First-principles data

At the r²SCAN level, CGe2Si7 (space group Imm2) shows a lattice parameter a of 3.716 Å, a unit-cell edge length b of 3.754 Å and a cell parameter along the c axis of 26.51 Å.
At the r²SCAN level, TiCo3 (space group P63/mmc) (remark: doubtful) shows a lattice parameter a of 5.070 Å, a cell parameter along the c axis of 8.308 Å, a crystal density of 8.068 g/cc, an average nearest-neighbour interatomic distance of 2.499 Å and a smallest interatomic separation of 2.447 Å.
According to GGA-PBEsol, Si8CGe7 (space group Cm) has a lattice parameter a of 12.51 Å, a unit-cell edge length b of 7.584 Å and a cell parameter along the c axis of 9.060 Å.
At the r²SCAN level, ZrCuSi2 (space group P4/nmm) shows a lattice parameter a of 3.691 Å and a cell parameter along the c axis of 9.085 Å.
At the r²SCAN level, Mn4OsGe (space group Cmmm) shows a lattice parameter a of 3.968 Å, a unit-cell edge length b of 10.70 Å, a cell parameter along the c axis of 3.929 Å, a crystal density of 9.611 g/cc, an average nearest-neighbour interatomic distance of 2.644 Å and an average distance d_avg from Ge to the 12 nearest atoms of 2.700 Å.
At the r²SCAN level, an Au substitutional on Ag (AuAg) (13-fold site) in Ag4CuIn (space group P4/mmm) (1 in every 16 substituted) shows a lattice parameter a of 2.982 Å, a cell parameter along the c axis of 11.62 Å, a ⟨dNN⟩ (dopant site, 13-fold coordination) of 2.878 Å and a relative change in volume per atom of 0.049 %.
According to r²SCAN, Au2RuZr (space group P4/mmm) has a lattice parameter a of 3.925 Å and a cell parameter along the c axis of 4.391 Å.
According to r²SCAN+D3(BJ), Nb2S3Se5W2 (space group Pm) has a lattice parameter a of 5.780 Å, a unit-cell edge length b of 3.335 Å and a cell parameter along the c axis of 12.68 Å.
At the r²SCAN level, an In substitutional on Zn (InZn) (next to 4 Te) in SeTe3Zn4 (space group Pmm2) (1 in every 16 substituted) shows a lattice parameter a of 4.287 Å, a unit-cell edge length b of 8.576 Å, a cell parameter along the c axis of 6.030 Å, a ⟨dNN⟩ (dopant site, 4-fold coordination) of 2.885 Å and a relative change in volume per atom of 2.523 %.
According to r²SCAN, chalcopyrite MgP2Si has a lattice parameter a of 5.722 Å and a cell parameter along the c axis of 10.19 Å. Experiment gives it a = 5.72, c = 10.12 Å (chalcopyrite, 298 K).
At the r²SCAN level, Au3BaBi3 (space group P63/m) shows a lattice parameter a of 9.738 Å and a cell parameter along the c axis of 4.884 Å.
At the r²SCAN level, a W substitutional on Sc (WSc) in NiAs-type ScTe (x_W = 5.56%) shows a lattice parameter a of 4.101 Å, a cell parameter along the c axis of 6.934 Å, a ⟨dNN⟩ (dopant site, 6-fold coordination) of 2.848 Å and a relative change in volume per atom of -1.802 %.
According to r²SCAN, a Mn substitutional on Ga (MnGa) in zincblende GaN (space group F-43m) (1 in every 16 substituted) has a lattice parameter a of 4.504 Å, a ⟨dNN⟩ (dopant site, 4-fold coordination) of 1.981 Å and a relative change in volume per atom of 0.384 %.
At the r²SCAN level, Cu9In2Mg (space group C2/m) shows a lattice parameter a of 8.559 Å, a unit-cell edge length b of 4.941 Å and a cell parameter along the c axis of 8.504 Å.
According to r²SCAN, Al4Zr2C5 (space group C2/m) has a lattice parameter a of 5.788 Å, a unit-cell edge length b of 3.342 Å and a cell parameter along the c axis of 13.80 Å.
According to r²SCAN+D3(BJ), an Ir substitutional on Te (IrTe) (6-fold site) in β-As2Te3 (1 in every 21 substituted) has a lattice parameter a of 4.015 Å and a ⟨dNN⟩ (dopant site, 6-fold coordination) of 2.477 Å.
According to r²SCAN, CdP2Si (space group I-42d) has a lattice parameter a of 5.694 Å and a cell parameter along the c axis of 10.48 Å. As measured, CdP2Si (I-42d) has a = 5.678, c = 10.431 Å (chalcopyrite, 298 K).
At the r²SCAN level, a Na substitutional on Ge (Na_Ge) in Cr3Si-type GeV3 (1 in every 8 substituted) shows a lattice parameter a of 4.762 Å, a ⟨dNN⟩ (dopant site, 12-fold coordination) of 2.770 Å and a relative change in volume per atom of 1.661 %.
According to r²SCAN, a Lu substitutional on Mo (LuMo) (site 1 of 2) in MoN (space group P63/mmc) (x_Lu = 6.25%) has a lattice parameter a of 2.863 Å, a cell parameter along the c axis of 11.43 Å, a ⟨dNN⟩ (dopant site, 6-fold coordination) of 2.284 Å and a relative change in volume per atom of 1.555 %.
According to GGA-PBEsol, a Nb substitutional on Gd (NbGd) in M-GdO4Ta (1 in every 4 substituted) has a lattice parameter a of 6.910 Å, a unit-cell edge length b of 10.83 Å, a cell parameter along the c axis of 5.036 Å, a ⟨dNN⟩ (dopant site, 8-fold coordination) of 2.256 Å and a relative change in volume per atom of -3.602 %.
According to r²SCAN, Ge substituting for C (site 2 of 2) in Zr5C4N (space group C2/m) (1 in 12) has a lattice parameter a of 5.812 Å, a unit-cell edge length b of 3.355 Å, a cell parameter along the c axis of 13.80 Å, a ⟨dNN⟩ (dopant site, 6-fold coordination) of 2.536 Å and a relative change in volume per atom of 3.335 %.
At the r²SCAN level, an As substitutional on Cu (AsCu) in auricupride (AuCu3) (1 in every 24 substituted) shows a lattice parameter a of 3.754 Å, a ⟨dNN⟩ (dopant site, 12-fold coordination) of 2.700 Å and a relative change in volume per atom of 1.375 %.
At the r²SCAN level, Zr2Se (space group Cmcm) shows a lattice parameter a of 3.507 Å, a unit-cell edge length b of 6.085 Å, a cell parameter along the c axis of 12.34 Å, a crystal density of 6.596 g/cc, an average nearest-neighbour interatomic distance of 2.773 Å and an average distance d_avg from Se to the 6 nearest atoms of 2.774 Å.
According to r²SCAN, Ag substituting for Hf in HfGeO4 (space group C2/c) (1 in 4) has a lattice parameter a of 6.852 Å, a unit-cell edge length b of 10.64 Å, a cell parameter along the c axis of 4.828 Å, a ⟨dNN⟩ (dopant site, 8-fold coordination) of 2.300 Å and a relative change in volume per atom of 1.944 %.